Task: estimate the the Wannier-Mott model (on r2SCAN's masses and permittivity) result for cubic Al4C3 (No. 227).
Answer: Wannier exciton Bohr radius aX 28.2 Å and Wannier-Mott exciton binding energy 0.033 eV

Task: estimate the the Wannier-Mott model (on r2SCAN's masses and permittivity) result for 2H-WSe2.
Answer: Wannier exciton Bohr radius aX 18.2 Å and Wannier-Mott exciton binding energy 0.035 eV

Q: What does the Wannier-Mott model (on r2SCAN's masses and permittivity) give for LiCu3S2 (P-4m2)?
A: The Wannier exciton Bohr radius aX is 108.0 Å and the Wannier-Mott exciton binding energy is 0.006 eV.

Task: estimate the the Wannier-Mott model (on r2SCAN's masses and permittivity) result for KGaSbH (P3m1).
Answer: Wannier exciton Bohr radius aX 62.0 Å and Wannier-Mott exciton binding energy 0.015 eV

Q: What does the Wannier-Mott model (on r2SCAN's masses and permittivity) give for orthorhombic CdBa2As2 (No. 36)?
A: The Wannier exciton Bohr radius aX is 45.1 Å and the Wannier-Mott exciton binding energy is 0.017 eV.

Q: What does the Wannier-Mott model (on r2SCAN's masses and permittivity) give for β-NaFeO2-type InLiSe2?
A: The Wannier exciton Bohr radius aX is 15.9 Å and the Wannier-Mott exciton binding energy is 0.085 eV.

Task: estimate the the Wannier-Mott model (on r2SCAN's masses and permittivity) result for orthorhombic Cu2GeS3 (No. 20).
Answer: Wannier exciton Bohr radius aX 53.6 Å and Wannier-Mott exciton binding energy 0.013 eV

Task: estimate the the Wannier-Mott model (on r2SCAN's masses and permittivity) result for tetragonal HgLi2GeTe4 (No. 82).
Answer: Wannier exciton Bohr radius aX 24.4 Å and Wannier-Mott exciton binding energy 0.039 eV

Q: What does the Wannier-Mott model (on r2SCAN's masses and permittivity) give for tetragonal Tl4OCl2 (No. 121)?
A: The Wannier exciton Bohr radius aX is 9.4 Å and the Wannier-Mott exciton binding energy is 0.152 eV.

Task: estimate the the Wannier-Mott model (on r2SCAN's masses and permittivity) result for CsCuIn2S4 (I-4m2).
Answer: Wannier exciton Bohr radius aX 20.1 Å and Wannier-Mott exciton binding energy 0.060 eV